Calculated properties

crystal & space group & functional & volume [Å³ per atom] \\
\hline
Sn3SiO8 & Immm & r²SCAN & 11 \\